Relaxed structures from a DFT study of the reaction Al(N(CH3)2)3* → Al(N(CH3)2)2* + N(CH3)2* on Al/Sc-terminated Al3Sc(111) precovered with 2.0 (MeCp) per nm²

They can include metastable forms and reference structures, such as a clean host or a free molecule. Learned potentials proposed many of the starting structures, and made any amorphous part.

A slab (Al84C24H28Sc28), relaxed in rev-vdW-DF2 with the first 56 atoms held:
164
Lattice="15.3199 0 0 -7.66 13.2674 0 0 0 25" pbc="T T F"
Sc 0 0 6
Al 7.66 0 6
Al 2.736 0.948 6
Al 10.396 0.948 6
Sc 5.471 1.895 6
Al 13.131 1.895 6
Al 0.547 2.843 6
Al 8.207 2.843 6
Al 3.283 3.791 6
Sc 10.943 3.791 6
Al -1.641 4.738 6
Al 6.019 4.738 6
Sc 1.094 5.686 6
Al 8.754 5.686 6
Al -3.83 6.634 6
Al 3.83 6.634 6
Al -1.094 7.581 6
Sc 6.566 7.581 6
Al 1.641 8.529 6
Al 9.301 8.529 6
Sc -3.283 9.477 6
Al 4.377 9.477 6
Al -0.547 10.424 6
Al 7.113 10.424 6
Al -5.471 11.372 6
Sc 2.189 11.372 6
Al -2.736 12.32 6
Al 4.924 12.32 6
Al 6.019 0.316 8.364
Al 13.678 0.316 8.364
Al 1.094 1.264 8.364
Sc 8.754 1.264 8.364
Al 3.83 2.211 8.364
Al 11.49 2.211 8.364
Sc -1.094 3.159 8.364
Al 6.566 3.159 8.364
Al 1.641 4.107 8.364
Al 9.301 4.107 8.364
Sc 4.377 5.054 8.364
Al 12.037 5.054 8.364
Al -0.547 6.002 8.364
Al 7.113 6.002 8.364
Al 2.189 6.95 8.364
Sc 9.848 6.95 8.364
Al -2.736 7.897 8.364
Al 4.924 7.897 8.364
Sc 0 8.845 8.364
Al 7.66 8.845 8.364
Al -4.924 9.793 8.364
Al 2.736 9.793 8.364
Al -2.189 10.74 8.364
Sc 5.471 10.74 8.364
Al 0.547 11.688 8.364
Al 8.207 11.688 8.364
Sc -4.377 12.636 8.364
Al 3.283 12.636 8.364
Sc 12.039 0.638 10.73
Al -0.566 1.602 10.746
Sc 2.186 2.527 10.719
Sc 7.661 4.423 10.722
Al 10.378 5.408 10.748
Sc -2.196 6.321 10.729
Sc 3.283 8.222 10.7
Sc 8.75 10.119 10.717
Sc -1.088 12.001 10.709
Al 4.388 0.64 10.835
Al 7.1 1.58 10.833
Al 9.828 2.494 10.758
Al 4.94 3.453 10.797
Al 12.619 3.464 10.754
Al 0.006 4.438 10.84
Al 2.724 5.382 10.811
Al 5.475 6.345 10.812
Al 0.565 7.243 10.797
Al 8.194 7.274 10.824
Al -4.366 8.23 10.811
Al -1.651 9.169 10.821
Al 6.024 9.152 10.828
Al 1.07 10.07 10.755
Al -3.823 11.05 10.828
Al 3.874 11.06 10.755
Al 6.537 11.988 10.756
Al -5.961 12.946 10.766
Al 1.638 12.987 10.752
Sc 15.31 0.003 13.042
Al 3.347 3.836 13.036
Sc 10.944 3.776 13.041
Al 5.957 4.788 13.048
Al -1.003 7.623 13.045
Sc 2.207 11.381 13.034
Al 0.472 2.762 13.112
Al -1.71 4.667 13.143
Al 8.824 5.676 13.148
Al 3.824 6.603 13.1
Al 11.427 6.578 13.143
Al 9.344 8.489 13.053
Al 4.358 9.554 13.142
Al -0.454 10.426 13.127
Al 7.071 10.514 13.147
Al -2.785 12.337 13.099
Al 0.083 13.256 13.134
Al 2.708 0.905 13.18
Al 8.298 2.815 13.157
Al 1.636 8.57 13.172
Al -5.482 11.431 13.168
Al 10.397 0.946 13.268
Al 13.132 1.899 13.286
Al 4.925 12.328 13.267
Sc 6.566 7.629 13.634
Sc -3.267 9.468 13.609
Sc 5.526 1.901 13.659
Sc 1.064 5.64 13.651
H 1.72 3.219 15.7
H -0.85 4 15.741
C 1.374 4.25 15.726
C 0.014 4.661 15.75
C -3.082 8.137 15.736
H -0.923 8.75 15.677
C -1.972 9.023 15.707
C 6.54 2.759 15.85
C 5.163 3.116 15.822
H 4.765 4.125 15.825
H 8.804 6.797 15.791
H -3.046 7.048 15.751
C 7.801 7.216 15.783
C 7.455 8.598 15.821
C -2.464 10.347 15.849
C 4.401 1.921 15.892
H 7.387 3.441 15.911
C 2.178 5.408 15.917
H 6.529 5.392 15.933
C -0.009 6.066 15.944
C 6.598 6.471 15.857
C -4.251 8.926 15.912
H 8.144 9.438 15.872
H -4.637 12.334 15.909
C 5.314 0.834 15.973
H 8.782 1.04 15.973
C 6.637 1.344 15.984
H 3.32 1.846 15.971
H 3.256 5.416 16.042
C 5.518 7.391 15.951
H 2.626 8.277 15.985
C 6.044 8.71 15.97
C -3.88 10.291 16.01
H 5.793 10.859 15.992
H -1.835 11.228 15.95
C 1.328 6.536 16.07
H -0.903 6.661 16.103
H 4.475 7.137 16.113
H 10.069 8.538 16.074
H 4.268 9.955 16.08
H 0.178 12.806 16.096
H -2.62 13.065 16.134
C 7.868 0.598 16.397
H 0.957 8.64 16.438
C 5.322 9.95 16.396
H -5.836 11.127 16.385
C 1.756 7.894 16.541
C -4.775 11.401 16.475
H 7.961 0.629 17.497
H 5.341 10.024 17.497
H -4.578 11.621 17.539
H 2.034 7.852 17.609
